According to r2SCAN+rVV10, Br-adsorbed Ir(100) (θ = 3.4 Br/nm², initially adsorbate-free surface) (A = 1.18 nm² per surface cell) (remark: from a provisional projection) has an average Br–Ir ICOHP of added Br bonded to 2 Ir of -2.32 eV and an average covalent bond order ICOBI between Br and Ir for newly added Br bonded to 2 Ir of 0.37.